DFT results

1. monoclinic HfO2 (P21/c), interstitial Ir, charge +2, spin 1/2, about Ci symmetry, nucleus: Ir with 4 O at 2.01 to 2.03 Å and 2 Hf at 2.58 Å, part of the defect and with the most spin: PBEsol on HSE06 geometries (remark: transition-metal guests' couplings missed their lab check; the orbital term is left out, and may be large; the isotropic part lacks core polarization) anisotropic ¹⁹³Ir hyperfine constant b (A∥ = a + 2b) 15.9 MHz